Simulation summary

When the reaction N-H* + MoCl5 → N-MoCl4* + HCl at a full inhibitor layer of methanesulfonic acid (bound by MeSO3H + NH2* → CH3SO3* + NH3; 3.4 per nm²), less one molecule per cell, on a-Si3N4 with 4.3 NH2/nm² and 4.3 NH/nm² (cell footprint 1.16 nm², gas pressure set to 10 Pa) is calculated with transition-state theory on HSE06-D3(BJ)//r²SCAN+rVV10 (remark: not checked against measurements; its edge-sharing tetrahedra may be unusually reactive; one patch of a glass that a learned potential made; the slab has a lower form; with estimated vibrations), the common logarithm of the net per-site reaction rate in s⁻¹ at 250 °C, competition from other reactions ignored is 1.7, the common logarithm of the net per-site reaction rate in s⁻¹ at 400 °C, competition from other reactions ignored is 1.8 and the common logarithm of the net per-site reaction rate in s⁻¹ at 550 °C, competition from other reactions ignored is 1.7. When a single H atom inserted into amorphous WSi2 (energetically preferred site, mean of the cells) is calculated with r²SCAN (remark: a learned potential made the glass), the distance from H to the nearest host atom is 1.79 Å and the coordination number of H is 1.7. When YGe3 [Cmcm] (r2SCAN structure, axes c < a < b) is calculated with r²SCAN + spin-orbit coupling + Boltzmann transport with a constant relaxation time (remark: the same calculation in r2SCAN missed its lab check on Hall coefficients for a constant mean free path; so anisotropic that a polycrystal's value can lie far from the mean), the initial slope dρ_H/dB of the ordinary Hall resistivity for B ∥ a at 295 K (negative if electron-like) is -1.83 ×10⁻¹⁰ m³/C, the ordinary Hall effect (OHE) coefficient in a weak b-axis magnetic field at 295 K (negative for electrons) is 0.299 ×10⁻¹⁰ m³/C, the low-field ordinary Hall coefficient R_H at 295 K for B ∥ c is 1.76 ×10⁻¹⁰ m³/C and the ordinary Hall effect (OHE) coefficient averaged over orientations at 295 K (weak field, negative for electrons) is 0.079 ×10⁻¹⁰ m³/C. When gaseous SiClBrI (name: bromochloroiodosilyl radical) is calculated with r²SCAN-D4//ωB97X-D3(BJ), the adiabatic ionization energy is 7.63 eV. We ran RPBE ΔSCF on r²SCAN+rVV10 geometries on a C atom (in C9H24NO3Si, which has no bond to the surface; bonded to 3 H and C; one of 3 alike) of reacted (3-aminopropyl)triethoxysilane (turned into C9H24NO3Si (with H from the slab, with no bond to the surface)) on Ru(0001) with one fcc-bound H atom per top-layer Ru atom (0.63 nm⁻² coverage) (remark: not checked against measurements; other products may be lower; the hole is probably overscreened in this small cell) and found that its core-level C 1s binding-energy shift (relative to C bonded to 3 H and C in gaseous APTES, after adding the adsorbate-free surface's work function) is 0.05 eV. We ran ωB97X-D3(BJ) on gaseous AlCl2(OEt)⁺ (doublet, cation of: dichloro(ethoxo)aluminium) and found that its Hirshfeld charge of the aluminum atom is 0.69 e, its Hirshfeld net atomic charge on each chlorine is -0.08 e, its sum of Hirshfeld atomic charges over the ethoxo ligand is 0.47 e, its Hirshfeld spin population on the Al atom is 0.02, its Hirshfeld spin population on each Cl atom is 0.02 and its Hirshfeld spin population of the ethoxide ligand is 0.95. We ran r²SCAN on an In atom (bonded to 5 O; to 4 O without the defect; 3.97 Å from the defect) at an O vacancy holding one H (charge +1; as H on metal; the missing O was bonded to 1 In and 2 Ga; nearest metals Ga at 2.1 Å, Ga at 2.5 Å, In at 3.1 Å, Ga at 3.2 Å and Ga at 3.6 Å) in amorphous indium-gallium oxide (2:1 In:Ga) (remark: such values missed their lab check, which had only other elements; a learned potential made the glass) and found that its ¹¹⁵In C_Q is -339 MHz and its quadrupole asymmetry parameter η is 0.51. We ran RPBE//r²SCAN+rVV10 on the reaction H2O(g) → OH* + H* (dissociative adsorption; OH goes to the Al adatom and H to the N rest atom) at an adatom and the nearest rest atom (bare Al and bare N) on clean AlN(000-1)-2×2 with Al adatoms (1.00 nm² cell) (remark: r2SCAN+rVV10 missed its lab check on barriers) and found that its E_a from the adsorbed state is 0.05 eV, its transition-state energy relative to the separated reactants is -0.96 eV, its reverse activation energy is 2.37 eV and its overall barrier height, largest energy difference between any state and a later, higher one is 0.05 eV. When one Si atom on free-standing graphene with a divacancy is calculated with RPBE-D3(0) on r²SCAN+rVV10 geometries (remark: r2SCAN+rVV10 missed the one such barrier measured; partly strain, at r2SCAN+rVV10's lattice constant), the energy of the membrane-crossing transition state relative to the separated atom and sheet is -2.16 eV. We ran PBE0-D3(BJ) on the gas-phase reaction SeI2 → SeI + I (remark: spin-orbit coupling is treated only roughly) and found that its BDE_298 is 150.4 kJ mol⁻¹ and its reaction entropy ΔS_r (298 K, 1 bar) is 114 J/(mol K). When one Ar atom in a-Si2N2O (most stable location in one simulation box, center-to-nearest-atom distance in undisturbed glass: 2.53 Å, shortest contact: Ar···O 2.70 Å) is calculated with r²SCAN+rVV10 (remark: not checked against measurements; a learned potential made the glass), the solution energy (relative to the free gas, negative if bound) is 0.50 eV and the ZPE correction to E_sol is 0.03 eV. We ran RPBE//r²SCAN+rVV10 on the reaction O-H* + HfCl4 → O-HfCl3* + HCl (first ligand exchange) on Si(100)-(2×1), OH + H on every dimer, non-alternating (all OH on the same side of the dimer row) (1.18 nm² surface cell) (remark: not checked against measurements) and found that its precursor-state adsorption energy before reaction (negative = bound) is 0.28 eV, its reaction energy ΔE, separated reactants → separated products is 0.18 eV, its reaction energy from separated reactants to adsorbed products, before desorption is 0.50 eV and its desorption energy E_des (gaseous product) is -0.31 eV.